When the (010) facet of monoclinic Cu2InAlO4 [C2/m, No. 12] (7.7 Å thick film) is calculated with DFT (PBE), the valence band maximum below the vacuum level is 4.64 eV.
When the (001) facet of monoclinic ZrO2 [P21/c, No. 14] (5.2 Å thick film) is calculated with DFT (PBE), the valence band maximum below the vacuum level is 7.21 eV.
When the (010) facet of monoclinic In3GaSb4 [Cm, No. 8] (9.2 Å thick film) is calculated with vdW-DF-cx, the valence band maximum below the vacuum level is 4.52 eV.
When a nanosheet of rhombohedral Bi2Te3 (1L) is calculated with r2SCAN+D3(BJ), the valence band maximum below the vacuum level is 5.61 eV. In experiments on Bi2Te3 (R-3m), the ionisation energy is 5.3 eV (photoemission threshold).
We ran DFT (PBE) on the (110) facet of zincblende GaBi (9.1 Å thick film) and found that its valence band maximum below the vacuum level is 4.05 eV.
We ran hybrid DFT (HSE06) on a nanosheet of monoclinic As2Se3 [P21/c, No. 14] (3-layer) and found that its valence band maximum below the vacuum level is 5.53 eV.
We ran DFT-LDA on the (100) facet of orthorhombic SnGeO4 [Cmmm, No. 65] (12.9 Å thick film) and found that its valence band maximum below the vacuum level is 8.28 eV.
When the (100) surface of MgHgZnTe3 [Imm2] (8.9 Å film) is calculated with DFT (PBE), the valence band maximum below the vacuum level is 5.23 eV.
We ran DFT (PBE) on the (001) surface of PtSnSe [P213] (9.5 Å film) and found that its valence band maximum below the vacuum level is 5.07 eV.
When the (0001) facet of quartz-type GeO2 (9.4 Å thick film) is calculated with DFT (PBE), the valence band maximum below the vacuum level is 8.06 eV.
We ran vdW-DF-cx on the (110) facet of zincblende HgS (4.2 Å thick film) and found that its valence band maximum below the vacuum level is 5.63 eV. Experimentally, HgS (phase not stated) has an ionisation energy of 5.9 eV (photoelectric threshold).
We ran DFT (PBEsol) on the (110) facet of orthorhombic tridymite (SiO2) [C2221, No. 20] (13.2 Å thick film) and found that its valence band maximum below the vacuum level is 6.56 eV. In experiments on SiO2 (amorphous), the ionisation energy is 9.4 eV.
When the (11-20) facet of β-KBiS2 (10.4 Å thick film) is calculated with DFT (PBEsol), the valence band maximum below the vacuum level is 4.35 eV.
When the (10-10) facet of trigonal Ga3AlIn2N6 [P31m, No. 157] (4.9 Å thick film) is calculated with DFT (r2SCAN), the valence band maximum below the vacuum level is 5.30 eV.
We ran MS2 on the (11-20) surface of GaAlP2 [P3m1] (7.8 Å film) and found that its valence band maximum below the vacuum level is 5.97 eV.
When a (110) thin film of InP (thickness ≈ 8 Å, N substituted for the outermost P) is calculated with DFT (PBE), the valence band maximum below the vacuum level is 4.84 eV.